Calculated properties

At the r2SCAN meta-GGA level, Ca substituting for La in LaPd₂Sb₂ [Cmme, no. 67] (1 of 6 replaced) shows a substitution energy of 1.1 eV.
According to MACE-MPA-0 (machine-learned potential), Zn substituting for Al in Ag₃Al₂La [P6/mmm, no. 191] (1 of 12 replaced) has a substitution energy of 0.0 eV.
According to HSE06 hybrid DFT, Se substituting for C in AlCTi₃ [R3̄m, no. 166] (1 of 7 replaced) (remark: doubtful: it includes the strain energy of another functional's geometry) has a substitution energy of 3.3 eV.
At the GGA-PBEsol level, Ge substituting for Si in MoSi₂Ta₂ [P4/mbm, no. 127] (1 of 12 replaced) shows a substitution energy of 0.8 eV.
According to r²SCAN+SOC, Au substituting for Pt in AlGaPt₂Sr [I4̄m2, no. 119] (1 of 10 replaced) (remark: doubtful: it includes the strain energy of another functional's geometry) has a substitution energy of 0.7 eV.
At the WC level, Bi substituting for Sn in Ge₂Si₉Sn [Cm, no. 8] (1 of 4 replaced) (remark: doubtful: it includes the strain energy of another functional's geometry) shows a substitution energy of 1.0 eV.
At the PET-OMat-S (machine-learned potential) level, Hf substituting for vanadium in Co₅Sb₅V₄ [I4̄, no. 82] (1 of 8 replaced) shows a substitution energy of -0.9 eV.
At the SG4 level, Cd substituting for Cu in LiLa2CuO2S2 [P-4m2] (1 in 4) shows a substitution energy of 1.6 eV.